crystal & symmetry & case & method & remark & result \\
\hline
ordered Mg0.4Zn0.6S & Imm2 & (100) surface, film 3.9 angstroms in thickness & DFT (PBEsol) & - & ionisation energy 6.35 eV \\
Ga7As5Sb2 & Imm2 & - & rSCAN & - & computed energy gap between occupied and unoccupied states 0.180 eV \\
Ni3AgCu4 & Pmm2 & - & r2SCAN meta-GGA & - & bulk modulus K 169 GPa \\
CaPdAgSi2 & I-4m2 & (100) surface, film 8.4 angstroms in thickness & HSE06 hybrid DFT & - & computed electronic band gap 0.00 eV \\
MnInSn & P4/mbm & - & BEEF-vdW & doubtful: it includes the strain energy of another functional's geometry & formation enthalpy 0.10 eV atom⁻¹ \\
Ge3C2 & I-4m2 & - & HSEsol & - & N(E) within ~0.4 eV of EF 0.040 states/eV per atom \\
orthorhombic MgSiN2 & - & Pt substituting for Si (Pt(Si)), 1 of 8 replaced & r²SCAN+rVV10 & - & total magnetic moment per cell 2 μ_B; highest spin magnetic moment among all atomic sites 0.827 μ_B \\
Hf5Zn3 & P4/mmm & neutral Hf vacancy (14-fold site), 32-atom cell, Hf-rich & DFT (PBEsol) & - & formation enthalpy 1.88 eV \\